Cr2Cu4Al5In3 [C2] was studied in PBEsol, where its magnetic moment equals 0.42 μ_B/atom. NiUC2 [P4/nmm, No. 129] was studied in PBEsol+SOC, where its magnetic moment equals 0.11 μ_B/atom. Ta2NiO6 [P-42_1m, No. 113] was studied in HSE06, where its magnetic moment equals 0.22 μ_B/atom. Within PBEsol+SOC, Tb2O3 [P-3m1, No. 164] is found to have a magnetic moment of 2.37 μ_B/atom. Within PBEsol, CrLaH6 [R-3m, No. 166] is found to have a magnetic moment of 0.00 μ_B/atom. PdFeSb [P4/nmm, No. 129] (collinear uudd ordering) was studied in LDA, where its magnetic moment equals 0.00 μ_B/atom. FeInB2O6 [R-3, No. 148] (all spins aligned parallel) was studied in PBEsol, where its magnetic moment equals 0.50 μ_B/atom. Within LDA, MnCd3Te4 [R3m, No. 160] (ferromagnetic (10-10) planes stacked antiferromagnetically) is found to have a magnetic moment of 0.00 μ_B/atom.